{"compound": "Ti5Si3N", "space_group": "P63/mcm, #193", "system": "neutral O in an interstitial position, calculated in a cell of 36 atoms", "method": "TM", "density of electronic states g(E) within roughly 0.4 eV on either side of the Fermi level [states/eV per atom]": 0.502}
{"compound": "Lu4SeS3", "space_group": "Pm-3m, #221", "method": "PBEsol", "density of electronic states g(E) within roughly 0.4 eV on either side of the Fermi level [states/eV per atom]": 0.391, "G_VRH [GPa]": 43.22, "Hill-averaged Young's modulus [GPa]": 114.3, "highest Gamma-point phonon wavenumber of the calculated cell [cm^-1]": 281.2, "ΔE_mix vs. Fm-3m LuS and Fm-3m LuSe [meV/atom]": 22.63, "VRH Poisson's ratio": 0.323}
{"compound": "LaPtPdIn", "space_group": "P-6m2, #187", "method": "r2SCAN", "density of electronic states g(E) within roughly 0.4 eV on either side of the Fermi level [states/eV per atom]": 0.462}
{"compound": "Ba2TaNbO6", "space_group": "Fm-3m, #225", "system": "In incorporated on the Ta sublattice, 1 in every 4 substituted", "method": "r2SCAN", "remark": "doubtful", "density of electronic states g(E) within roughly 0.4 eV on either side of the Fermi level [states/eV per atom]": 0.322}
{"compound": "Pt9CuSn2", "space_group": "P4/mmm, #123", "method": "rev-vdW-DF2", "density of electronic states g(E) within roughly 0.4 eV on either side of the Fermi level [states/eV per atom]": 0.754}
{"compound": "La2Rh3Ge", "space_group": "R-3m, #166", "system": "neutral B in an interstitial position, calculated in a cell of 24 atoms", "method": "HSE12", "density of electronic states g(E) within roughly 0.4 eV on either side of the Fermi level [states/eV per atom]": 0.354}
{"compound": "ScZr6N8", "space_group": "Fm-3m, #225", "system": "neutral N monovacancy (5-fold site), calculated in a cell of 30 atoms", "method": "PBEsol", "density of electronic states g(E) within roughly 0.4 eV on either side of the Fermi level [states/eV per atom]": 0.220}
{"compound": "Ba5V5O14", "space_group": "P-3m1, #164", "system": "Cr incorporated on the vanadium sublattice (site 2 of 3), 1 in every 5 substituted", "method": "BEEF-vdW", "density of electronic states g(E) within roughly 0.4 eV on either side of the Fermi level [states/eV per atom]": 0.396, "spin polarization around the Fermi energy [%]": 66.12, "net spin magnetization integrated over the cell [μB]": 6.001, "maximum spin magnetic moment on a single atom [μB]": 2.567}
{"compound": "Ti8C4O3", "space_group": "C2/m, #12", "system": "neutral interstitial C, calculated in a cell of 30 atoms", "method": "mBEEF", "density of electronic states g(E) within roughly 0.4 eV on either side of the Fermi level [states/eV per atom]": 0.358}
{"compound": "Ni2AuSn2", "space_group": "P3m1, #156", "method": "HSEsol", "density of electronic states g(E) within roughly 0.4 eV on either side of the Fermi level [states/eV per atom]": 0.284}
{"compound": "SrPt4Ge12", "space_group": "Im-3", "method": "r2SCAN+SOC", "density of electronic states g(E) within roughly 0.4 eV on either side of the Fermi level [states/eV per atom]": 0.469}
{"compound": "MgRh6Si4", "space_group": "P-6m2", "method": "LDA", "density of electronic states g(E) within roughly 0.4 eV on either side of the Fermi level [states/eV per atom]": 0.389}
{"compound": "FeCu3O6", "space_group": "Cmmm", "method": "r2SCAN+rVV10", "remark": "not the ground state", "density of electronic states g(E) within roughly 0.4 eV on either side of the Fermi level [states/eV per atom]": 0.389, "spin polarization around the Fermi energy [%]": 4.59, "maximum spin magnetic moment on a single atom [μB]": 3.087}
{"compound": "Nb3Te4", "space_group": "P63/m, #176", "system": "Sc incorporated on the Nb sublattice, Sc doping level: 5.56%", "method": "HSE06", "density of electronic states g(E) within roughly 0.4 eV on either side of the Fermi level [states/eV per atom]": 0.252}
{"compound": "Sc3GeN2", "space_group": "P63/mmc, #194", "system": "C incorporated on the N sublattice, 1 in every 12 substituted", "method": "r2SCAN+D3(BJ)-ATM", "density of electronic states g(E) within roughly 0.4 eV on either side of the Fermi level [states/eV per atom]": 0.212}
{"compound": "Ca2RhPt3", "space_group": "R-3m", "system": "neutral C interstitial, 24-atom cell", "method": "HSE12s", "density of electronic states g(E) within roughly 0.4 eV on either side of the Fermi level [states/eV per atom]": 0.441}
{"compound": "ZrBi", "space_group": "P213, #198", "method": "HSEsol", "density of electronic states g(E) within roughly 0.4 eV on either side of the Fermi level [states/eV per atom]": 0.396}
{"compound": "Ga5N4As", "space_group": "R3m, #160", "method": "N12", "density of electronic states g(E) within roughly 0.4 eV on either side of the Fermi level [states/eV per atom]": 0.094}
{"compound": "Ta6WMo5", "space_group": "Immm, #71", "method": "PBEsol", "density of electronic states g(E) within roughly 0.4 eV on either side of the Fermi level [states/eV per atom]": 0.724}
{"compound": "Hf3ZrNb2N6", "space_group": "P-6m2, #187", "system": "neutral Hf monovacancy (site 1 of 2), calculated in a cell of 48 atoms", "method": "optB88-vdW", "density of electronic states g(E) within roughly 0.4 eV on either side of the Fermi level [states/eV per atom]": 0.276}
{"compound": "NiAs-type IrSn", "method": "AM05", "density of electronic states g(E) within roughly 0.4 eV on either side of the Fermi level [states/eV per atom]": 0.430}
{"compound": "Mo3Ir", "space_group": "Pm-3n, #223", "method": "HSE06", "density of electronic states g(E) within roughly 0.4 eV on either side of the Fermi level [states/eV per atom]": 0.900}
{"compound": "W2MoSiC4", "space_group": "P3m1, #156", "system": "Ge incorporated on the C sublattice (next to 3 Mo and 1 W), 1 in every 16 substituted", "method": "v2-sregTM", "density of electronic states g(E) within roughly 0.4 eV on either side of the Fermi level [states/eV per atom]": 0.454}
{"compound": "MnZnFe4O8", "space_group": "F-43m, #216", "system": "Pt incorporated on the Fe sublattice, 1 in every 8 substituted", "method": "r2SCAN+rVV10", "remark": "doubtful: the average over energy may be far from the value at the Fermi level itself, and can even change the other way", "density of electronic states g(E) within roughly 0.4 eV on either side of the Fermi level [states/eV per atom]": 0.268, "spin polarization around the Fermi energy [%]": -75.41}
{"compound": "Ti2PtPd", "space_group": "Cmmm", "system": "neutral Pt-on-Ti antisite, 32-atom cell", "method": "r2SCAN", "density of electronic states g(E) within roughly 0.4 eV on either side of the Fermi level [states/eV per atom]": 1.025}
{"compound": "ZrTi3Mn2", "space_group": "P4/mmm, #123", "method": "MVS", "density of electronic states g(E) within roughly 0.4 eV on either side of the Fermi level [states/eV per atom]": 1.141}
{"compound": "Mn14FeCo", "space_group": "P4/mmm, #123", "system": "Cr incorporated on the Mn sublattice (site 1 of 5), 1 in every 28 substituted", "method": "PBEsol", "remark": "doubtful", "density of electronic states g(E) within roughly 0.4 eV on either side of the Fermi level [states/eV per atom]": 1.302, "spin polarization around the Fermi energy [%]": -4.92, "net spin magnetization integrated over the cell [μB]": 0.145, "maximum spin magnetic moment on a single atom [μB]": 1.349}
{"compound": "CaZnSi", "space_group": "P63/mmc", "system": "neutral Zn vacancy, 54-atom cell", "method": "SCAN+rVV10", "density of electronic states g(E) within roughly 0.4 eV on either side of the Fermi level [states/eV per atom]": 0.173}
{"compound": "HfNb5C4", "space_group": "P-1, #2", "method": "r2SCAN+SOC", "density of electronic states g(E) within roughly 0.4 eV on either side of the Fermi level [states/eV per atom]": 0.407}
{"compound": "Ca2Fe2O4BrCl", "space_group": "Cm, #8", "method": "PBEsol", "density of electronic states g(E) within roughly 0.4 eV on either side of the Fermi level [states/eV per atom]": 0.409, "spin polarization around the Fermi energy [%]": -46.25, "maximum spin magnetic moment on a single atom [μB]": 3.279, "ΔE_mix vs. C2/m CaFeO2Cl and C2/m CaFeO2Br [meV/atom]": 3.781}
{"compound": "VNbCSn", "space_group": "P-3m1, #164", "system": "Cr incorporated on the vanadium sublattice, 1 in every 8 substituted", "method": "vdW-DF2", "density of electronic states g(E) within roughly 0.4 eV on either side of the Fermi level [states/eV per atom]": 0.687, "spin polarization around the Fermi energy [%]": 4.06, "net spin magnetization integrated over the cell [μB]": 1.385, "maximum spin magnetic moment on a single atom [μB]": 1.111}
{"compound": "MnFeGe", "space_group": "Pnma", "method": "HISS", "density of electronic states g(E) within roughly 0.4 eV on either side of the Fermi level [states/eV per atom]": 0.295, "spin polarization around the Fermi energy [%]": -6.40, "maximum spin magnetic moment on a single atom [μB]": 3.785}